SrRu2Se6 (strontium ruthenium selenide) in P-31m was studied in SOGGA11, where its near-Fermi-level density of states (DOS, window half-width ≈ 0.2 eV) equals 0.292 states/eV per atom, its G_VRH equals 34.36 GPa, its Hill-averaged Young's modulus equals 89.79 GPa, its elastic stiffness constant C11 equals 136.4 GPa, its elastic stiffness constant C12 equals 79.10 GPa and its elastic stiffness constant C13 equals 44.64 GPa.
HfV5 in Cmmm was studied in WC, where its near-Fermi-level density of states (DOS, window half-width ≈ 0.2 eV) equals 1.715 states/eV per atom.
Within MS2, La2Au6In in Fm-3m (on the lattice of Sr2Au6In) (remark: doubtful) is found to have a near-Fermi-level density of states (DOS, window half-width ≈ 0.2 eV) of 0.587 states/eV per atom.
HfFe2Al in Fm-3m (-2% uniaxial strain along [110]) was studied in PBEsol+SOC, where its near-Fermi-level density of states (DOS, window half-width ≈ 0.2 eV) equals 1.026 states/eV per atom, its largest on-site spin moment equals 0.491 μ_B and its largest magnitude of the atomic orbital moment μ_L equals 0.022 μ_B.
Within DFT (r2SCAN), La4Ge2SSe in Cmmm (at 1 GPa) is found to have a near-Fermi-level density of states (DOS, window half-width ≈ 0.2 eV) of 0.244 states/eV per atom.
intermetallic CaFe5 in P6/mmm was studied in SCAN, where its near-Fermi-level density of states (DOS, window half-width ≈ 0.2 eV) equals 0.819 states/eV per atom, its electron spin polarization in an energy window around E_F equals -70.12 % and its largest on-site spin moment equals 2.823 μ_B.
ordered ScGa0.5Al1.5 in R-3m was studied in AM05, where its near-Fermi-level density of states (DOS, window half-width ≈ 0.2 eV) equals 0.584 states/eV per atom.
intermetallic CoPt2Cu2 in P-3m1 (uniaxial [0001] strain of +2.4%) was studied in PBEsol+SOC, where its near-Fermi-level density of states (DOS, window half-width ≈ 0.2 eV) equals 0.817 states/eV per atom, its largest on-site spin moment equals 1.832 μ_B and its largest magnitude of the atomic orbital moment μ_L equals 0.101 μ_B.
C2 Mn4 P1 Se1 in P-6m2 was studied in DFT (LDA), where its near-Fermi-level density of states (DOS, window half-width ≈ 0.2 eV) equals 0.564 states/eV per atom, its electron spin polarization in an energy window around E_F equals -9.54 % and its largest on-site spin moment equals 2.695 μ_B.
intermetallic Y2NiZn in P21/m (uniaxial [001] strain of +1.6%) was studied in DFT (LDA), where its near-Fermi-level density of states (DOS, window half-width ≈ 0.2 eV) equals 0.891 states/eV per atom.
Within WC, intermetallic CaCu2Ga in R-3m is found to have a near-Fermi-level density of states (DOS, window half-width ≈ 0.2 eV) of 0.432 states/eV per atom and a ⟨v_F⟩ of 7.172 10⁵ m/s.
PdTiNi2Ge2 (palladium titanium nickel germanide) in P-6m2 (at the lattice parameters of PdCoNi2Ge2) was studied in rVV10, where its near-Fermi-level density of states (DOS, window half-width ≈ 0.2 eV) equals 0.698 states/eV per atom.
RaSr2RhO5 in Immm was studied in DFT (PBEsol) (remark: doubtful: the average over energy may be far from the value at the Fermi level itself, and can even change the other way), where its near-Fermi-level density of states (DOS, window half-width ≈ 0.2 eV) equals 0.491 states/eV per atom.
intermetallic MnCoPtNi in Pmmm was studied in vdW-DF2, where its near-Fermi-level density of states (DOS, window half-width ≈ 0.2 eV) equals 1.229 states/eV per atom, its electron spin polarization in an energy window around E_F equals 17.66 % and its largest on-site spin moment equals 2.918 μ_B.
IrSn2 in Fm-3m (+0.8% biaxial strain in the (001) plane) was studied in hybrid DFT (HSE06), where its near-Fermi-level density of states (DOS, window half-width ≈ 0.2 eV) equals 0.352 states/eV per atom and its ⟨v_F⟩ equals 8.865 10⁵ m/s.
Within rVV10, Zr2IrNi3Si4 (zirconium iridium nickel silicide) in P-4m2 (+1% equibiaxial strain in (001)) is found to have a near-Fermi-level density of states (DOS, window half-width ≈ 0.2 eV) of 0.394 states/eV per atom.
Within DFT (PBEsol), SrCd3Ga2 in P6/mmm (on the lattice of SrAg3Ga2) is found to have a near-Fermi-level density of states (DOS, window half-width ≈ 0.2 eV) of 0.289 states/eV per atom.
intermetallic Ba2CuPd3Zn4 in C222 was studied in r2SCAN+SOC, where its near-Fermi-level density of states (DOS, window half-width ≈ 0.2 eV) equals 0.443 states/eV per atom.
Within DFT (PBEsol), intermetallic WNi4 in I4/m (+2.4% [110] uniaxial strain, lateral dimensions fixed) is found to have a near-Fermi-level density of states (DOS, window half-width ≈ 0.2 eV) of 0.937 states/eV per atom, an E_strain of 7.512 meV/atom and a stress along the uniaxial loading direction (positive for tension) of 8.914 GPa.
YAu2Ga2 in P4/nmm was studied in DFT (LDA), where its near-Fermi-level density of states (DOS, window half-width ≈ 0.2 eV) equals 0.484 states/eV per atom.
As1 Au1 Se2 Y4 in P2/m (uniaxial [010] strain of +1.6%) was studied in DFT (PBEsol), where its near-Fermi-level density of states (DOS, window half-width ≈ 0.2 eV) equals 0.525 states/eV per atom, its E_strain equals 1.459 meV/atom and its stress along the uniaxial loading direction (positive for tension) equals 1.302 GPa.
Zr2Ta2NbCo in C2/m was studied in BLYP (remark: doubtful: the average over energy may be far from the value at the Fermi level itself, and can even change the other way), where its near-Fermi-level density of states (DOS, window half-width ≈ 0.2 eV) equals 0.839 states/eV per atom.
Se1 Te1 Zr1 in P3m1 was studied in hybrid DFT (HSE06), where its near-Fermi-level density of states (DOS, window half-width ≈ 0.2 eV) equals 0.147 states/eV per atom.
Within DFT (PBEsol), Y4CoCuS2 (yttrium cobalt copper sulfide) in Amm2 (+1.5% equibiaxial strain in (001)) is found to have a near-Fermi-level density of states (DOS, window half-width ≈ 0.2 eV) of 0.617 states/eV per atom, an E_strain of 5.082 meV/atom and a mean in-plane normal stress in the tension-positive convention of 2.701 GPa.
intermetallic Ti5Co in Cmmm was studied in DFT (PBEsol) (remark: doubtful), where its near-Fermi-level density of states (DOS, window half-width ≈ 0.2 eV) equals 1.361 states/eV per atom.
Within hybrid DFT (HSE06), intermetallic TaNi2Al5 in I4/mmm (pressure: 6 GPa) is found to have a near-Fermi-level density of states (DOS, window half-width ≈ 0.2 eV) of 0.201 states/eV per atom, a G_VRH of 106.3 GPa, a Hill-averaged Young's modulus of 265.2 GPa, an elastic stiffness constant C11 of 314.3 GPa, an elastic stiffness constant C12 of 88.21 GPa and an elastic stiffness constant C13 of 122.3 GPa.
HgVF6 (mercury vanadium fluoride) in R-3 was studied in DFT (r2SCAN), where its near-Fermi-level density of states (DOS, window half-width ≈ 0.2 eV) equals 0.554 states/eV per atom, its electron spin polarization in an energy window around E_F equals 100 % and its largest on-site spin moment equals 0.977 μ_B.
Au2CuSnTe4 (gold copper tin telluride) in I-42m was studied in OFR2, where its near-Fermi-level density of states (DOS, window half-width ≈ 0.2 eV) equals 0.427 states/eV per atom.
Zr5N4 in R-3m was studied in DFT (r2SCAN), where its near-Fermi-level density of states (DOS, window half-width ≈ 0.2 eV) equals 0.476 states/eV per atom.
orthorhombic Ag3Sn (+2% equibiaxial strain in (100)) was studied in vdW-DF-C09 (remark: doubtful), where its near-Fermi-level density of states (DOS, window half-width ≈ 0.2 eV) equals 0.288 states/eV per atom.
Within DFT (PBEsol), intermetallic SrAg2Pd in Cmcm is found to have a near-Fermi-level density of states (DOS, window half-width ≈ 0.2 eV) of 0.331 states/eV per atom.
Within hybrid DFT (HSE06), AlGaBr6 in Fm-3m is found to have a near-Fermi-level density of states (DOS, window half-width ≈ 0.2 eV) of 0.283 states/eV per atom.